(11-20) rhombohedral AuAg6 surface (R-3), 3.8 Å thick layer / DFT (PBE) / workfunction 4.4 eV
trigonal Cd3S2Se (P-3m1), nitrogen replacing sulfur, site fraction 1/8 / DFT (r2SCAN) / energy of substitution 4.1 eV
(010) orthorhombic YSc2In2N5 surface (Imm2), 6.9 Å thick layer / DFT (r2SCAN) / E_vac − E_VBM 4.0 eV
(10-10) rhombohedral CrF3 surface (R-3c), 4.3 Å thick layer / DFT (r2SCAN) / net magnetic moment μ 0.8 Bohr magnetons per atom
Mo2Te3Se, 2D sheet / DFT (PBEsol) / theoretical bandgap 0.0 eV
MgCdZnO3 (P21/m) / DFT (r2SCAN) / V/N 11 A^3/atom
(11-20) rhombohedral AgCrSeTe surface (R3m), 6.5 Å thick layer / DFT (PBEsol) / E_vac − E_CBM 5.0 eV
monoclinic In4AsPSb2 (Pm) / DFT (PBE) / formation energy from the elements -0.2 eV/atom
(110) chalcopyrite CuInSe2 surface (I-42d), 8.2 Å thick layer / MACE-MPA-0 (machine-learned potential) / surface energy γ 0.4 J/m^2
TiCrSb2, slab cut parallel to the (10-10) plane, ca. 14 Å thick, outermost antimony exchanged for phosphorus / DFT (PBEsol) / workfunction 4.6 eV
monoclinic Mg4ZnO5 (C2/m), neutral oxygen vacancy defect (next to 4 Mg and 2 Zn), 30-atom supercell / DFT (r2SCAN) / theoretical max. energy gap near E_F 3.412 eV / theoretical gap between the highest occupied and lowest unoccupied levels 3.412 eV
HfSnS4 (Imma) / PET-OMat-S+D3(BJ) (machine-learned potential) / G_VRH 25.99 GPa / aggregate Young's modulus Y (VRH) 64.91 GPa / highest Γ-point phonon frequency of the simulation cell 331.4 cm⁻¹
trigonal Cd4As2S (P3m1) / PET-OMat-S (machine-learned potential) / V/N 30 A^3/atom
(100) tetragonal Ga2AlP3 surface (I-4m2), 5.8 Å thick layer / PBE+D3 / E_vac − E_CBM 5.0 eV
rhombohedral HfZrC2 (R-3m) / DFT (r2SCAN) (remark: doubtful: the k-mesh, or the interpolation on it, may be too coarse) / D(E) averaged from about 0.4 eV below to about 0.4 eV above E_F 0.079 states/eV per atom
MoTe2, arsenic replacing tellurium in a sheet, 12.5% As-doped / hybrid DFT (HSE06) (remark: doubtful) / E_vac − E_CBM 4.8 eV
TaAl (Cmmm), (010) surface, 14.8 Å film / DFT (LDA) / D(E) averaged from about 0.2 eV below to about 0.2 eV above E_F 0.526 states/eV per atom
LiSc2Pt (Fm-3m), (110) surface, 4.6 Å film / DFT (PBEsol) / workfunction 3.5 eV
trigonal SrZn2Sb2 (P-3m1), neutral strontium antisite on the zinc site, 30-atom supercell / PBE+D3 / D(E) averaged from about 0.4 eV below to about 0.4 eV above E_F 0.059 states/eV per atom
trigonal Ga2AsSb (P3m1), neutral arsenic vacancy defect, pure-element reservoirs, 36-atom supercell / DFT (LDA) (remark: doubtful: it includes the strain energy of another functional's geometry) / E_f 2.7 eV
Pt2GeSi, slab cut parallel to the (100) plane, thickness: approx. 7 Å, indexing: ordered cell, substitution: Zr for outermost Ge / DFT (PBEsol) / D(E) averaged from about 0.2 eV below to about 0.2 eV above E_F 0.360 states/eV per atom
MgSiAs2, slab cut parallel to the (11-20) plane, thickness: approx. 10 Å, indexing: ordered cell, substitution: P for outermost As / hybrid DFT (HSE06) / theoretical smallest direct gap 1.047 eV
(11-20) trigonal Be2BiI surface (P3m1), 8.2 Å thick layer / DFT (PBEsol) (remark: doubtful: the cells may differ in a second way, such as a distortion that only some of them made, so their differences needn't come from the stated change) / E_vac − E_CBM 3.8 eV
Al2InGaN2As2 (Cmm2) / RPBE / D(E) averaged from about 0.4 eV below to about 0.4 eV above E_F 0.228 states/eV per atom